First-principles data

Task: estimate the optB86b-vdW result for the (110) surface of Ti3Fe2Pd [P4/mmm] (10.1 Å film) (remark: doubtful: it includes the strain energy of another functional's geometry).
Answer: surface energy 2.39 J/m²

Q: What does r2SCAN give for Zn2Ba [Imma]?
A: The density of states within about 0.4 eV of the Fermi level is 0.631 states/eV per atom.

Measurements on bulk Cu5Sn (phase not stated) find a band gap of 0 eV (metallic, no gap).
Task: estimate the HSE03 result for the (100) surface of Cu5Sn [Cmmm] (5.7 Å film).
Answer: calculated band gap 0.00 eV

Q: What does r2SCAN+rVV10 give for neutral interstitial H in Ga2Mn2S5 [P-3m1] (cell size N_atoms = 36) (remark: not the ground state)?
A: The largest shift of a host atom is 0.620 Å.

Task: estimate the r2SCAN+D3(BJ) result for a neutral Te-on-Se antisite (site 1 of 3) in Hf3S2Se3Te [Cm] (cell size N_atoms = 27).
Answer: mean outward shift of the defect site's first shell of neighbours 0.031 Å and largest shift of a host atom 0.035 Å

Task: estimate the r2SCAN result for Cu3Ni6RuCo5 [P31m].
Answer: net magnetic moment 0.93 μB per atom

Q: What does SCAN+rVV10 give for In2CrSbO8 [Cmmm]?
A: The largest spin moment on one atom is 1.238 μB.

Task: estimate the HSE06 result for a neutral Co-on-Se antisite in shandite Sn2Co3Se2 [R-3m] (cell size N_atoms = 28).
Answer: density of states within about 0.4 eV of the Fermi level 0.181 states/eV per atom, spin polarisation near the Fermi level 28.55 % and largest spin moment on one atom 2.003 μB

Q: What does r2SCAN+D3(BJ) give for SnZrS3Se [Cm]?
A: The formation energy is -1.11 eV per atom.

Task: estimate the PBEsol result for ordered CuIn0.5Al0.5S2(100) surface [I-42m] (film 13.5 angstroms in thickness).
Answer: electron affinity 4.07 eV

Q: What does PBEsol give for NbTi2B4(100) surface [Immm] (film 7.6 angstroms in thickness)?
A: The work function is 4.01 eV.

Task: estimate the PBEsol result for the (10-10) surface of Ta2Mn3Si [P63/mmc] (12.5 Å film).
Answer: work function 4.59 eV